zirconium osmium arsenide ZrOsAs (#189), (10-10) slab, 5.7 Å thick layer | hybrid DFT (HSE06) (remark: doubtful: it includes the strain energy of another functional's geometry) | E_surf 2.25 J/m²
Hf2Sn2S3Se5 (#156), neutral native Hf interstitial, 36-atom supercell, referenced to the pure elements | revTPSS (remark: doubtful: it includes the strain energy of another functional's geometry) | formation energy -2.50 eV
silver gallium telluride AgGaTe2 (#122), Co-on-Ag substitution, 1 in every 10 substituted | BEEF-vdW (remark: doubtful: the moment doesn't fit the electron count, so bands are partly filled on this k-mesh) | total spin moment per cell 2.248 Bohr magnetons | largest on-site spin moment 1.835 Bohr magnetons
scandium copper silicide Sc2CuSi3 (#69), Lu-on-Sc substitution (next to 2 Cu and 10 Si), 1 in every 12 substituted | PET-OMAD-S (machine-learned potential) | substitution energy E_sub 0.08 eV
Pd5AgAu2 intermetallic (#65) | DFT (PBEsol) | mean density of states in a window of roughly ±0.4 eV centred on EF 1.165 states/eV per atom | Voigt–Reuss–Hill shear modulus 52.17 GPa | Hill-averaged Young's modulus 143.1 GPa | largest normal-mode wavenumber at the simulation cell's Brillouin-zone center 205.3 1/cm | alloy formation enthalpy from the Cmmm parent compounds Pd5Ag3 and Pd5Au3 -9.683 meV/atom | Hill-averaged Poisson ratio 0.371
tantalum tungsten molybdenum phosphide TaWMoP3 (#146), vanadium-on-Ta substitution, 1 in every 4 substituted | DFT (PBEsol) | mean density of states in a window of roughly ±0.4 eV centred on EF 0.452 states/eV per atom
lanthanum rhodium palladium germanide La2RhPdGe4 (#38), (1 1 0) slab, 6.2 Å thick layer | optB88-vdW | mean density of states in a window of roughly ±0.2 eV centred on EF 0.523 states/eV per atom
Ba2Zn (I4/mmm), (110) surface, 8.6 Å film | r2SCAN+SOC (remark: doubtful: it includes the strain energy of another functional's geometry) | E_surf 0.41 J/m²
WC-type NbN, Cr-on-Nb substitution, 1 in every 18 substituted | DFT (r2SCAN) | a-axis length 2.942 angstrom | lattice constant c 2.860 angstrom | mean dopant–neighbour distance over the 6 closest atoms 2.182 angstrom | relative change in volume per atom -1.319 %
Ge2SnSi3C6 (P1) | hybrid DFT (HSE06) (remark: doubtful: it includes the strain energy of another functional's geometry) | E_f 0.54 eV atom⁻¹
HfZrSn (Pnma), neutral Sn vacancy, 24-atom cell | vdW-DF2 | mean density of states in a window of roughly ±0.4 eV centred on EF 0.968 states/eV per atom
Ge8Sn4SeSTe10 (#8) | DFT (PBEsol) | density ρ 6.294 g/cm^3 | average nearest-neighbor distance ⟨dNN⟩ 2.845 angstrom | a-axis length 42.70 angstrom | lattice constant b 4.199 angstrom | lattice constant c 7.287 angstrom | ∠(a, c) of the conventional cell 99.46 degrees